Simulation summary

According to r²SCAN, Ba3SrPd (Pm-3m) has an ε_2^inter(0.5 eV) of 33, an ε_2^inter(0.75 eV) of 35, an ε_2^inter(1 eV) of 21, an ε_2^inter(1.25 eV) of 19, an ε_2^inter(1.5 eV) of 13 and an ε_2^inter(2 eV) of 7.3.
According to r²SCAN, NiAuS2 (R-3m) has an ε_2^inter(0.5 eV) of 11, an ε_2^inter(0.75 eV) of 5.4, an ε_2^inter(1 eV) of 12, an ε_2^inter(1.25 eV) of 27, an ε_2^inter(1.5 eV) of 11 and an ε_2^inter(2 eV) of 9.8.
According to r²SCAN, RuRh5 (Cmmm) has an ε_2^inter(3 eV) of 18 and an ε_2^inter(5 eV) of 3.9.
According to r²SCAN, Ti₄V₂Al₃C₃ (C2/c) has an ε_2^inter(0.5 eV) of 37, an ε_2^inter(0.75 eV) of 31, an ε_2^inter(1 eV) of 29, an ε_2^inter(1.25 eV) of 24, an ε_2^inter(1.5 eV) of 20 and an ε_2^inter(2 eV) of 17.
According to r²SCAN, Ti10ZnSb5 (I422) has an ε_2^inter(3 eV) of 13 and an ε_2^inter(5 eV) of 9.8.
At the r²SCAN level, Sc₆P₅ (C2/m) shows an ε_2^inter(0.5 eV) of 23, an ε_2^inter(0.75 eV) of 16, an ε_2^inter(1 eV) of 11, an ε_2^inter(1.25 eV) of 6.7, an ε_2^inter(1.5 eV) of 6.5 and an ε_2^inter(2 eV) of 14.
At the r²SCAN level, Zr₆CN₃ (R3) shows an ε_2^inter(0.5 eV) of 55, an ε_2^inter(0.75 eV) of 33, an ε_2^inter(1 eV) of 26, an ε_2^inter(1.25 eV) of 24, an ε_2^inter(1.5 eV) of 16 and an ε_2^inter(2 eV) of 12.
According to r²SCAN, Ir₅Ga₂Si (Pbam) has an ε_2^inter(3 eV) of 17 and an ε_2^inter(5 eV) of 8.6.